Crystal  Case  Functional  Remark  Result
amorphous SiO2 with 4.1 OH per nm²  C atom (in a molecule with no bond to the surface; bonded to H, 2 C and Ru; one of 4 alike) of intact adsorbed tricarbonyl(1,3-cyclohexadiene)ruthenium, coverage 0.69 per nm²  r2SCAN+rVV10  one small patch, and a learned potential made the glass; the surface is metastable, as it has a lower form  length of the C–H bond 1.09 Å; shortest C-C bond distance 1.43 Å; longest C–C bond 1.51 Å; length of the C–Ru bond 2.23 Å; Δz above the uppermost heavy atom of the adsorbate-free surface 2.1 Å
the reaction cyclo[C(CCH3)CHCH(O)CHCH]* → cyclo[C(CCH2)CHCH(O)CHCH]* + H* on Ru(10-11)  -  harmonic transition-state theory on rev-vdW-DF2  this method missed its lab check on barriers  log10(k_f/s⁻¹) at 200 °C 9.9; log10(k_f/s⁻¹) at 300 °C 10.4; log10(k_f/s⁻¹) at 400 °C 10.7; log10 of the reverse rate constant in s⁻¹ at 300 °C, per site at unit coverages 6.9